V7TlO12 (space group C2/m, #12) by PBE+U -> E_form -2.3 eV/atom
Mn2Fe2N (space group Cmmm, #65), -0.75% uniaxial strain along [001] by PBEsol -> unit cell dimension a 5.677 Å, lattice parameter b 6.471 Å, c lattice constant 2.733 Å, density ρ 7.794 g cm⁻³, average nearest-neighbour interatomic distance 1.872 Å, shortest Mn–neighbor distance in the first coordination shell 1.937 Å